Q: What does G₀W₀@r2SCAN give for amorphous InGaZnO4 (cooled at 270 K/ps) (remark: a learned potential made the glass; larger cells give narrower gaps)?
A: The computed gap with band-tail states included is 2.87 eV.